[HSE06] beta-silicon nitride, native N interstitial, charge 0, spin 1/2, about Cs symmetry, nucleus: N with 1 N at 1.31 Å and 2 Si at 1.70 to 1.75 Å, part of the defect, 1.31 Å from the atom with the most spin: principal component of A(¹⁴N) with the smallest absolute value = -7.87 MHz, ¹⁴N HFC principal value Aii (second largest in magnitude) = -8.36 MHz, largest-magnitude principal value of the ¹⁴N hyperfine tensor = 54.7 MHz, core contribution to A_iso(¹⁴N) = -20.3 MHz